Computed values

| formula | symmetry | theory | remark | mixing energy relative to ZnHfO3 and ZnSnO3 in the Pnma structure [meV atom⁻¹] |
|---|---|---|---|---|
| SnHfZn2O6 | P21/c | DFT-LDA | doubtful: it includes the strain energy of another functional's geometry | 0.092 |